Task: estimate the r²SCAN, harmonic result for boron oxide (I2₁3) (at: H).
Answer: r2SCAN frequency of the lowest optical mode at Γ (negative values denote imaginary frequencies) 36 cm-1, frequency of the top phonon branch at Γ at the r2SCAN level, ignoring LO-TO splitting 1552 cm-1, lowest phonon frequency at cell-doubling wave vectors from r2SCAN (negative values denote imaginary modes) 5 cm-1, largest-magnitude imaginary frequency in the r2SCAN phonon spectrum (shown as negative, 0 if none) 0 cm-1, r²SCAN maximum phonon frequency ω_max 1579 cm-1 and average phonon frequency (r2SCAN) 716 cm-1

Q: What does r²SCAN, harmonic give for MgHf₂N₃ (P3̄m1) (at: M)?
A: The r2SCAN frequency of the lowest optical mode at Γ (negative values denote imaginary frequencies) is 97 cm-1, the frequency of the top phonon branch at Γ at the r2SCAN level, ignoring LO-TO splitting is 645 cm-1, the lowest phonon frequency at cell-doubling wave vectors from r2SCAN (negative values denote imaginary modes) is 55 cm-1, the largest-magnitude imaginary frequency in the r2SCAN phonon spectrum (shown as negative, 0 if none) is 0 cm-1, the r²SCAN maximum phonon frequency ω_max is 650 cm-1 and the average phonon frequency (r2SCAN) is 345 cm-1.

Task: estimate the r²SCAN, harmonic result for MgBe₂S₃ (Imm2).
Answer: r2SCAN frequency of the lowest optical mode at Γ (negative values denote imaginary frequencies) 141 cm-1, frequency of the top phonon branch at Γ at the r2SCAN level, ignoring LO-TO splitting 561 cm-1, lowest phonon frequency at cell-doubling wave vectors from r2SCAN (negative values denote imaginary modes) 97 cm-1, largest-magnitude imaginary frequency in the r2SCAN phonon spectrum (shown as negative, 0 if none) 0 cm-1, r²SCAN maximum phonon frequency ω_max 623 cm-1 and average phonon frequency (r2SCAN) 341 cm-1

Q: What does r²SCAN, harmonic give for KNiF₅ (P2₁2₁2₁)?
A: The r2SCAN frequency of the lowest optical mode at Γ (negative values denote imaginary frequencies) is 38 cm-1, the frequency of the top phonon branch at Γ at the r2SCAN level, ignoring LO-TO splitting is 703 cm-1, the lowest phonon frequency at cell-doubling wave vectors from r2SCAN (negative values denote imaginary modes) is 26 cm-1, the largest-magnitude imaginary frequency in the r2SCAN phonon spectrum (shown as negative, 0 if none) is 0 cm-1, the r²SCAN maximum phonon frequency ω_max is 714 cm-1 and the average phonon frequency (r2SCAN) is 308 cm-1.

Task: estimate the r²SCAN, harmonic result for silver (Cmcm).
Answer: r2SCAN frequency of the lowest optical mode at Γ (negative values denote imaginary frequencies) -39 cm-1, frequency of the top phonon branch at Γ at the r2SCAN level, ignoring LO-TO splitting 175 cm-1, lowest phonon frequency at cell-doubling wave vectors from r2SCAN (negative values denote imaginary modes) -39 cm-1, largest-magnitude imaginary frequency in the r2SCAN phonon spectrum (shown as negative, 0 if none) -39 cm-1 and r²SCAN maximum phonon frequency ω_max 175 cm-1

Task: estimate the r²SCAN+rVV10, harmonic result for IrSb₂ (P2₁/c) (element: Sb).
Answer: r2SCAN frequency of the lowest optical mode at Γ (negative values denote imaginary frequencies) 74 cm-1, frequency of the top phonon branch at Γ at the r2SCAN level, ignoring LO-TO splitting 237 cm-1, lowest phonon frequency at cell-doubling wave vectors from r2SCAN (negative values denote imaginary modes) 51 cm-1, largest-magnitude imaginary frequency in the r2SCAN phonon spectrum (shown as negative, 0 if none) 0 cm-1, r²SCAN maximum phonon frequency ω_max 239 cm-1 and average phonon frequency (r2SCAN) 154 cm-1

Q: What does r²SCAN, harmonic give for zinc metasilicate (R3c)?
A: The r2SCAN frequency of the lowest optical mode at Γ (negative values denote imaginary frequencies) is 105 cm-1, the frequency of the top phonon branch at Γ at the r2SCAN level, ignoring LO-TO splitting is 842 cm-1, the lowest phonon frequency at cell-doubling wave vectors from r2SCAN (negative values denote imaginary modes) is 94 cm-1, the largest-magnitude imaginary frequency in the r2SCAN phonon spectrum (shown as negative, 0 if none) is 0 cm-1, the r²SCAN maximum phonon frequency ω_max is 883 cm-1 and the average phonon frequency (r2SCAN) is 449 cm-1.

Task: estimate the r²SCAN, harmonic result for Pr₂MgNiO₆ (P2₁/c) (element: Ni).
Answer: r2SCAN frequency of the lowest optical mode at Γ (negative values denote imaginary frequencies) 55 cm-1, frequency of the top phonon branch at Γ at the r2SCAN level, ignoring LO-TO splitting 701 cm-1, lowest phonon frequency at cell-doubling wave vectors from r2SCAN (negative values denote imaginary modes) 44 cm-1, largest-magnitude imaginary frequency in the r2SCAN phonon spectrum (shown as negative, 0 if none) 0 cm-1, r²SCAN maximum phonon frequency ω_max 714 cm-1 and average phonon frequency (r2SCAN) 357 cm-1

Q: What does r²SCAN+rVV10, harmonic give for ThSn₂N (P4/nmm)?
A: The r2SCAN frequency of the lowest optical mode at Γ (negative values denote imaginary frequencies) is 24 cm-1, the frequency of the top phonon branch at Γ at the r2SCAN level, ignoring LO-TO splitting is 496 cm-1, the lowest phonon frequency at cell-doubling wave vectors from r2SCAN (negative values denote imaginary modes) is 15 cm-1, the largest-magnitude imaginary frequency in the r2SCAN phonon spectrum (shown as negative, 0 if none) is 0 cm-1, the r²SCAN maximum phonon frequency ω_max is 616 cm-1 and the average phonon frequency (r2SCAN) is 185 cm-1.

Q: What does r²SCAN+rVV10, harmonic give for marcasite-type ruthenium diantimonide (element: Sb)?
A: The r2SCAN frequency of the lowest optical mode at Γ (negative values denote imaginary frequencies) is 94 cm-1, the frequency of the top phonon branch at Γ at the r2SCAN level, ignoring LO-TO splitting is 249 cm-1, the lowest phonon frequency at cell-doubling wave vectors from r2SCAN (negative values denote imaginary modes) is 60 cm-1, the largest-magnitude imaginary frequency in the r2SCAN phonon spectrum (shown as negative, 0 if none) is 0 cm-1, the r²SCAN maximum phonon frequency ω_max is 263 cm-1 and the average phonon frequency (r2SCAN) is 166 cm-1.

Task: estimate the r²SCAN+rVV10, harmonic result for ScSbSe₃ (R3m).
Answer: r2SCAN frequency of the lowest optical mode at Γ (negative values denote imaginary frequencies) 55 cm-1, frequency of the top phonon branch at Γ at the r2SCAN level, ignoring LO-TO splitting 273 cm-1, lowest phonon frequency at cell-doubling wave vectors from r2SCAN (negative values denote imaginary modes) 20 cm-1, largest-magnitude imaginary frequency in the r2SCAN phonon spectrum (shown as negative, 0 if none) 0 cm-1, r²SCAN maximum phonon frequency ω_max 286 cm-1 and average phonon frequency (r2SCAN) 139 cm-1

Q: What does r²SCAN, harmonic give for KNa2PO4 (Pmn21)?
A: The r2SCAN frequency of the lowest optical mode at Γ (negative values denote imaginary frequencies) is 64 cm-1, the frequency of the top phonon branch at Γ at the r2SCAN level, ignoring LO-TO splitting is 1054 cm-1, the lowest phonon frequency at cell-doubling wave vectors from r2SCAN (negative values denote imaginary modes) is -40 cm-1, the largest-magnitude imaginary frequency in the r2SCAN phonon spectrum (shown as negative, 0 if none) is -40 cm-1 and the r²SCAN maximum phonon frequency ω_max is 1089 cm-1.

Task: estimate the r²SCAN, harmonic result for Na₅Ca₂N (R3̄m).
Answer: r2SCAN frequency of the lowest optical mode at Γ (negative values denote imaginary frequencies) 17 cm-1, frequency of the top phonon branch at Γ at the r2SCAN level, ignoring LO-TO splitting 383 cm-1, lowest phonon frequency at cell-doubling wave vectors from r2SCAN (negative values denote imaginary modes) 8 cm-1, largest-magnitude imaginary frequency in the r2SCAN phonon spectrum (shown as negative, 0 if none) 0 cm-1, r²SCAN maximum phonon frequency ω_max 461 cm-1 and average phonon frequency (r2SCAN) 150 cm-1

Task: estimate the r²SCAN, harmonic result for InS₉ (R3̄).
Answer: r2SCAN frequency of the lowest optical mode at Γ (negative values denote imaginary frequencies) 45 cm-1, frequency of the top phonon branch at Γ at the r2SCAN level, ignoring LO-TO splitting 513 cm-1, lowest phonon frequency at cell-doubling wave vectors from r2SCAN (negative values denote imaginary modes) 24 cm-1, largest-magnitude imaginary frequency in the r2SCAN phonon spectrum (shown as negative, 0 if none) 0 cm-1, r²SCAN maximum phonon frequency ω_max 517 cm-1 and average phonon frequency (r2SCAN) 215 cm-1

Task: estimate the r²SCAN+rVV10, harmonic result for Ba₂Ge₄Te₃Se₇ (R32).
Answer: r2SCAN frequency of the lowest optical mode at Γ (negative values denote imaginary frequencies) 11 cm-1, frequency of the top phonon branch at Γ at the r2SCAN level, ignoring LO-TO splitting 312 cm-1, lowest phonon frequency at cell-doubling wave vectors from r2SCAN (negative values denote imaginary modes) 21 cm-1, largest-magnitude imaginary frequency in the r2SCAN phonon spectrum (shown as negative, 0 if none) 0 cm-1, r²SCAN maximum phonon frequency ω_max 312 cm-1 and average phonon frequency (r2SCAN) 129 cm-1

Task: estimate the r²SCAN, harmonic result for PrPa2Ni3 (Cmcm).
Answer: r2SCAN frequency of the lowest optical mode at Γ (negative values denote imaginary frequencies) 47 cm-1, frequency of the top phonon branch at Γ at the r2SCAN level, ignoring LO-TO splitting 202 cm-1, lowest phonon frequency at cell-doubling wave vectors from r2SCAN (negative values denote imaginary modes) -51 cm-1, largest-magnitude imaginary frequency in the r2SCAN phonon spectrum (shown as negative, 0 if none) -51 cm-1 and r²SCAN maximum phonon frequency ω_max 203 cm-1

Q: What does r²SCAN, harmonic give for Sc₃ZnAl₇Ge (Pmmm)?
A: The r2SCAN frequency of the lowest optical mode at Γ (negative values denote imaginary frequencies) is 92 cm-1, the frequency of the top phonon branch at Γ at the r2SCAN level, ignoring LO-TO splitting is 342 cm-1, the lowest phonon frequency at cell-doubling wave vectors from r2SCAN (negative values denote imaginary modes) is 54 cm-1, the largest-magnitude imaginary frequency in the r2SCAN phonon spectrum (shown as negative, 0 if none) is 0 cm-1, the r²SCAN maximum phonon frequency ω_max is 348 cm-1 and the average phonon frequency (r2SCAN) is 226 cm-1.

Q: What does r²SCAN, harmonic give for ZnMn₄N₅ (I4/m)?
A: The r2SCAN frequency of the lowest optical mode at Γ (negative values denote imaginary frequencies) is 152 cm-1, the frequency of the top phonon branch at Γ at the r2SCAN level, ignoring LO-TO splitting is 540 cm-1, the lowest phonon frequency at cell-doubling wave vectors from r2SCAN (negative values denote imaginary modes) is 108 cm-1, the largest-magnitude imaginary frequency in the r2SCAN phonon spectrum (shown as negative, 0 if none) is 0 cm-1, the r²SCAN maximum phonon frequency ω_max is 599 cm-1 and the average phonon frequency (r2SCAN) is 319 cm-1.

Q: What does r²SCAN, harmonic give for CaGaC₃ (R3̄m)?
A: The r2SCAN frequency of the lowest optical mode at Γ (negative values denote imaginary frequencies) is 70 cm-1, the frequency of the top phonon branch at Γ at the r2SCAN level, ignoring LO-TO splitting is 1469 cm-1, the lowest phonon frequency at cell-doubling wave vectors from r2SCAN (negative values denote imaginary modes) is 41 cm-1, the largest-magnitude imaginary frequency in the r2SCAN phonon spectrum (shown as negative, 0 if none) is 0 cm-1, the r²SCAN maximum phonon frequency ω_max is 1485 cm-1 and the average phonon frequency (r2SCAN) is 586 cm-1.

Q: What does r²SCAN, harmonic give for TaO(AsO4) (C2)?
A: The r2SCAN frequency of the lowest optical mode at Γ (negative values denote imaginary frequencies) is 130 cm-1, the frequency of the top phonon branch at Γ at the r2SCAN level, ignoring LO-TO splitting is 981 cm-1, the lowest phonon frequency at cell-doubling wave vectors from r2SCAN (negative values denote imaginary modes) is 68 cm-1, the largest-magnitude imaginary frequency in the r2SCAN phonon spectrum (shown as negative, 0 if none) is 0 cm-1, the r²SCAN maximum phonon frequency ω_max is 1017 cm-1 and the average phonon frequency (r2SCAN) is 413 cm-1.

Task: estimate the r²SCAN, harmonic result for AcGaO₃ (Pm3̄m).
Answer: r2SCAN frequency of the lowest optical mode at Γ (negative values denote imaginary frequencies) 125 cm-1, frequency of the top phonon branch at Γ at the r2SCAN level, ignoring LO-TO splitting 590 cm-1, lowest phonon frequency at cell-doubling wave vectors from r2SCAN (negative values denote imaginary modes) -101 cm-1, largest-magnitude imaginary frequency in the r2SCAN phonon spectrum (shown as negative, 0 if none) -101 cm-1, r²SCAN maximum phonon frequency ω_max 741 cm-1 and ω_tilt of the octahedra in r2SCAN (< 0 if imaginary) -101 cm-1

Task: estimate the r²SCAN, harmonic result for AcAu₅ (P6/mmm).
Answer: r2SCAN frequency of the lowest optical mode at Γ (negative values denote imaginary frequencies) 23 cm-1, frequency of the top phonon branch at Γ at the r2SCAN level, ignoring LO-TO splitting 163 cm-1, lowest phonon frequency at cell-doubling wave vectors from r2SCAN (negative values denote imaginary modes) 11 cm-1, largest-magnitude imaginary frequency in the r2SCAN phonon spectrum (shown as negative, 0 if none) 0 cm-1, r²SCAN maximum phonon frequency ω_max 178 cm-1 and average phonon frequency (r2SCAN) 76 cm-1

Q: What does r²SCAN, harmonic give for KMn₄O₈ (Cm) (element: K)?
A: The r2SCAN frequency of the lowest optical mode at Γ (negative values denote imaginary frequencies) is 87 cm-1, the frequency of the top phonon branch at Γ at the r2SCAN level, ignoring LO-TO splitting is 773 cm-1, the lowest phonon frequency at cell-doubling wave vectors from r2SCAN (negative values denote imaginary modes) is 43 cm-1, the largest-magnitude imaginary frequency in the r2SCAN phonon spectrum (shown as negative, 0 if none) is 0 cm-1, the r²SCAN maximum phonon frequency ω_max is 783 cm-1 and the average phonon frequency (r2SCAN) is 399 cm-1.

Task: estimate the r²SCAN, harmonic result for NaLa₂AuO₆ (P2₁/c) (element: Au).
Answer: r2SCAN frequency of the lowest optical mode at Γ (negative values denote imaginary frequencies) 71 cm-1, frequency of the top phonon branch at Γ at the r2SCAN level, ignoring LO-TO splitting 616 cm-1, lowest phonon frequency at cell-doubling wave vectors from r2SCAN (negative values denote imaginary modes) 50 cm-1, largest-magnitude imaginary frequency in the r2SCAN phonon spectrum (shown as negative, 0 if none) 0 cm-1, r²SCAN maximum phonon frequency ω_max 653 cm-1 and average phonon frequency (r2SCAN) 309 cm-1

Task: estimate the r²SCAN, harmonic result for LaCoS (F4̄3m).
Answer: r2SCAN frequency of the lowest optical mode at Γ (negative values denote imaginary frequencies) -107 cm-1, frequency of the top phonon branch at Γ at the r2SCAN level, ignoring LO-TO splitting 233 cm-1, lowest phonon frequency at cell-doubling wave vectors from r2SCAN (negative values denote imaginary modes) -117 cm-1, largest-magnitude imaginary frequency in the r2SCAN phonon spectrum (shown as negative, 0 if none) -117 cm-1 and r²SCAN maximum phonon frequency ω_max 254 cm-1

Task: estimate the r²SCAN, harmonic result for SrMgBiH (P4/nmm) (element: H).
Answer: r2SCAN frequency of the lowest optical mode at Γ (negative values denote imaginary frequencies) 67 cm-1, frequency of the top phonon branch at Γ at the r2SCAN level, ignoring LO-TO splitting 786 cm-1, lowest phonon frequency at cell-doubling wave vectors from r2SCAN (negative values denote imaginary modes) 34 cm-1, largest-magnitude imaginary frequency in the r2SCAN phonon spectrum (shown as negative, 0 if none) 0 cm-1, r²SCAN maximum phonon frequency ω_max 883 cm-1 and average phonon frequency (r2SCAN) 286 cm-1

Q: What does r²SCAN, harmonic give for Re₃Ni (Pm3̄m) (element: Ni)?
A: The r2SCAN frequency of the lowest optical mode at Γ (negative values denote imaginary frequencies) is 115 cm-1, the frequency of the top phonon branch at Γ at the r2SCAN level, ignoring LO-TO splitting is 213 cm-1, the lowest phonon frequency at cell-doubling wave vectors from r2SCAN (negative values denote imaginary modes) is 94 cm-1, the largest-magnitude imaginary frequency in the r2SCAN phonon spectrum (shown as negative, 0 if none) is 0 cm-1, the r²SCAN maximum phonon frequency ω_max is 233 cm-1 and the average phonon frequency (r2SCAN) is 155 cm-1.

Task: estimate the r²SCAN, harmonic result for LaFe₆Pt₂InSb₂₄ (R3̄) (element: In).
Answer: r2SCAN frequency of the lowest optical mode at Γ (negative values denote imaginary frequencies) 27 cm-1, frequency of the top phonon branch at Γ at the r2SCAN level, ignoring LO-TO splitting 288 cm-1, lowest phonon frequency at cell-doubling wave vectors from r2SCAN (negative values denote imaginary modes) 22 cm-1, largest-magnitude imaginary frequency in the r2SCAN phonon spectrum (shown as negative, 0 if none) 0 cm-1, r²SCAN maximum phonon frequency ω_max 297 cm-1 and average phonon frequency (r2SCAN) 148 cm-1

Q: What does r²SCAN, harmonic give for tricobalt phosphide (P4/nmm)?
A: The r2SCAN frequency of the lowest optical mode at Γ (negative values denote imaginary frequencies) is 43 cm-1, the frequency of the top phonon branch at Γ at the r2SCAN level, ignoring LO-TO splitting is 448 cm-1, the lowest phonon frequency at cell-doubling wave vectors from r2SCAN (negative values denote imaginary modes) is 22 cm-1, the largest-magnitude imaginary frequency in the r2SCAN phonon spectrum (shown as negative, 0 if none) is 0 cm-1, the r²SCAN maximum phonon frequency ω_max is 448 cm-1 and the average phonon frequency (r2SCAN) is 265 cm-1.

Task: estimate the r²SCAN, harmonic result for Ba₆SrYb₂Al₆O₁₈ (R3̄m).
Answer: r2SCAN frequency of the lowest optical mode at Γ (negative values denote imaginary frequencies) 43 cm-1, frequency of the top phonon branch at Γ at the r2SCAN level, ignoring LO-TO splitting 908 cm-1, lowest phonon frequency at cell-doubling wave vectors from r2SCAN (negative values denote imaginary modes) 45 cm-1, largest-magnitude imaginary frequency in the r2SCAN phonon spectrum (shown as negative, 0 if none) 0 cm-1, r²SCAN maximum phonon frequency ω_max 917 cm-1 and average phonon frequency (r2SCAN) 333 cm-1

Q: What does r²SCAN, harmonic give for CuNb3O8 (P-1)?
A: The r2SCAN frequency of the lowest optical mode at Γ (negative values denote imaginary frequencies) is 28 cm-1, the frequency of the top phonon branch at Γ at the r2SCAN level, ignoring LO-TO splitting is 977 cm-1, the lowest phonon frequency at cell-doubling wave vectors from r2SCAN (negative values denote imaginary modes) is 13 cm-1, the largest-magnitude imaginary frequency in the r2SCAN phonon spectrum (shown as negative, 0 if none) is 0 cm-1, the r²SCAN maximum phonon frequency ω_max is 1004 cm-1 and the average phonon frequency (r2SCAN) is 366 cm-1.

Task: estimate the r²SCAN, harmonic result for NaTl₂BiF₆ (C2/c) (element: F).
Answer: r2SCAN frequency of the lowest optical mode at Γ (negative values denote imaginary frequencies) 35 cm-1, frequency of the top phonon branch at Γ at the r2SCAN level, ignoring LO-TO splitting 439 cm-1, lowest phonon frequency at cell-doubling wave vectors from r2SCAN (negative values denote imaginary modes) 20 cm-1, largest-magnitude imaginary frequency in the r2SCAN phonon spectrum (shown as negative, 0 if none) 0 cm-1, r²SCAN maximum phonon frequency ω_max 453 cm-1 and average phonon frequency (r2SCAN) 163 cm-1